- V_O + 2F defect close to the HfO2/GaN(0001) interface, amorphous HfO2 on GaN(0001) (Ga face), interface no. 1, 0.8 Å from the interface into the HfO2: HISS (remark: one site in one model; includes a wider rearrangement of the stack; a lower structure may be missing; not checked against measurements) binding energy (positive if bound) relative to 2 free F atoms (Fermi level at the VBM of GaN) 6.10 eV, binding energy (positive if bound) relative to 2 free F atoms (Fermi level at mid-gap of GaN) 10.15 eV
- an N vacancy with added 2 F near the interface of SiO2 on the polar faces of GaN, 1.3 Å into the GaN from interface 1, the Ga face, (0001), of GaN against SiO2: HSE06 hybrid DFT (remark: one site in one model; the defect moves or rebonds away from this site; includes a wider rearrangement of the stack; a lower state of another sort isn't counted; its rebonding leaves an atom further out short of a bond; not checked against measurements) binding energy (positive if bound) relative to 2 free F atoms (Fermi level at the VBM of GaN) 5.31 eV, binding energy (positive if bound) relative to 2 free F atoms (Fermi level at mid-gap of GaN) 8.52 eV